We ran r²SCAN+rVV10 on a C atom (in C2H4O; bonded to 3 H and C) of reacted MeCHO (turned into C3H7O (with CH3 from the slab, on Si)) on amorphous SiO2 bearing 2.1 trimethylsiloxy (OSiMe3) groups and 2.1 OH per nm² (coverage 0.69 per nm²) (remark: one small patch, and a learned potential made the glass; the surface is metastable, as it has a lower form; other products may be lower) and found that its bond length C-H is 1.09 Å, its bond length C-C is 1.52 Å and its height above the adsorbate-free surface's top heavy atom is 1.9 Å.